Simulation summary

ZrO2:Sr (3.12 cat%) in the monoclinic P21/c phase with compensating V_O on 1.56% of sites, clamped to the polar phase's (001) plane at +1% biaxial strain, in its own lowest orientation, one quasi-random Zr31SrO63 cell / r²SCAN+rVV10 / lattice parameter β of the monoclinic cell 98.8 degrees / volume per cation 35.42 Å^3 / in-plane film stress, averaged over the two in-plane directions (tensile > 0) 3.0 GPa
oxygen interstitial (O_i) in amorphous InGaZnO4, at a site where it rests at charge 0 as a peroxide ion, with O bonded to Ga at 1.98 Å, Zn at 2.23 Å, In at 2.25 Å, and O bonded to Ga at 1.97 Å, Zn at 2.43 Å / HISS (remark: a learned potential made the glass; not checked against measurements, and a related check on crystals missed; a single hole may be bound too weakly; one site in one model) / charge-state transition level (-/0) under the CBM 1.63 eV / charge-state transition level (2-/-) under the CBM 1.96 eV / charge-state transition level (-/0) referenced to the VBM 1.76 eV / charge-state transition level (2-/-) referenced to the VBM 1.43 eV
α-cristobalite SiO2(101) with 4.9 single silanols per nm², reaction O-H* + HfCp2Cl2 → O-Hf(C5H5)2Cl* + HCl (first ligand exchange), 1.63 nm² cell / ωB97M-V//r²SCAN+rVV10 (remark: not checked against measurements) / reactant adsorption energy (negative if bound) -0.94 eV / reaction energy with both reactants and products at infinite separation -0.35 eV / reaction energy from separated reactants to separated products, best site found -0.58 eV / reaction energy excluding product desorption (separated reactants to adsorbed products) -0.80 eV / desorption energy of the gaseous product 0.44 eV
inverse perovskite Ba3PbO (space group Pm-3m), r2SCAN structure / PBEsol + Boltzmann transport with a constant relaxation time (remark: the same calculation in r2SCAN missed its lab check on Hall coefficients for a constant mean free path; without dispersion, so weakly bound layers or chains may lie too far apart; its Fermi surface is small, so slight doping could change this greatly; it has a gap, or nearly one, in some functional, so may be no metal; the mean Hall coefficient's sign depends on the scattering that is assumed; may not be converged) / weak-field ordinary Hall coefficient at 295 K -167 ×10⁻¹⁰ m³/C
fcc Rh(111) / 1 atomic plane of bcc W(110) / fcc Rh(111) junction, listed from the bottom up, matched at 6:5:6 surface cells, strained by up to 2.6%, each crystal's close-packed rows turned from the last one's by 19° then 19°, the two leads twinned / r²SCAN + Landauer transport (remark: this method missed its lab check on sharp joins of pure metals; an idealized interface; a layer is distorted or partly rebuilt; it has moments that may be an artifact) / resistance–area product (RA) 0.984 fΩ m² / average probability of electron reflection 68.7 % / Landauer conductance per unit cross-sectional area 0.6988 ×10¹⁵ S/m²
the gas-phase dissociation BH3(NHMe2)⁺ → BH2(NHMe2)⁺ + H / ωB97M-V//ωB97X-D3(BJ) (remark: not checked against measurements) / reaction energy for dissociation at 0 K 0.71 eV
gas-phase reaction Hf(MeCp)2Me(OMe) + NH3 → Hf(MeCp)2Me(NH2) + MeOH / PBE0-D3(BJ) (remark: not checked against measurements) / ΔrH(298 K) 60.7 kJ/mol / ΔS_rxn at 298 K and 1 bar 11 J/(mol K)
gas-phase reaction SnH2Me2 → SnH2Me + Me / PBE0-D3(BJ) / d(Sn-C) to the leaving ligand in the reactant 2.144 angstrom / summed Wiberg-Mayer bond order to the departing ligand 0.91 / relaxed force constant of the bond that breaks 216 N/m / Bader charge of the leaving ligand in the reactant -0.37 e / bond snapping energy (electronic, unrelaxed fragments) 330 kJ/mol
tetragonal Ru2LaP2 (space group #139), r2SCAN structure / LAK / areal ballistic conductance for transport normal to the (001) plane 0.651 ×10¹⁵ S/m² / areal ballistic conductance for transport normal to the (100) plane 0.438 ×10¹⁵ S/m² / areal ballistic conductance for transport normal to the (110) plane 0.433 ×10¹⁵ S/m² / areal ballistic conductance for transport normal to the (101) plane 0.501 ×10¹⁵ S/m² / areal ballistic conductance for transport normal to the (111) plane 0.470 ×10¹⁵ S/m²
gas-phase ion-pair formation e⁻ + Ir(Me-amd)(C2H4)2 → Ir(Me-amd)(C2H4)⁻ + C2H4⁺ + e⁻, Me-amd: N,N'-dimethylacetamidinato / PBE0-D3(BJ)//ωB97X-D3(BJ) (remark: not checked against measurements) / 0 K thermochemical limit for the reaction 11.52 eV
amorphous oxide of Ga and Zn in the atomic ratio 2:1, Zn atom (neighbours O at 1.93, 1.97 and 1.99 Å; nearest metal Ga at 2.96 Å; 1.99 Å from the defect) at an O vacancy (charge +1; the missing O was bonded to 2 Ga and 1 Zn; nearest metals Ga at 1.9 Å, Zn at 2.0 Å, Ga at 2.2 Å, Ga at 3.2 Å and Ga at 3.5 Å) / LAK on r²SCAN geometries (remark: a learned potential made the glass; this form is never the stable one in HSE06) / atomic s spin population ρs in the PAW sphere 0.007 electrons / spin-up minus spin-down p occupancy of the atom's PAW sphere 0.016 electrons / local d spin magnetization in the PAW sphere 0.014 electrons
Al(NMe2)3 adsorbed on Si(100)-(2×1), with one OH and one H on each dimer, and every OH on the same side of the row, coverage 0.85 per nm², reacted: AlC6H19N3 (with H from the surface, on O) / rev-vdW-DF2//r²SCAN+rVV10 (remark: not checked against measurements; counts from the monomer, though the vapour can be largely dimers; other products may be lower) / reactive adsorption energy E_ads vs. gas-phase adsorbate (more negative = stronger binding) -2.86 eV